Crystal, System, Method, Remark, Shortest bond from adsorbate Ru to surface Ru [Å]
single Ru atom adsorbed on Ru(10-15) with 13.3 preadsorbed O atoms per nm², 1.35 nm² of surface per periodic cell, rev-vdW-DF2, "the layer rearranges into a higher form than its reference, and a lower one may exist; the search may have missed a lower arrangement of the layer", 2.48